Simulation summary

TaNbPd<sub>2</sub> (P4/mmm, No. 123) was studied in r²SCAN, where its formation energy equals -0.29 eV atom⁻¹.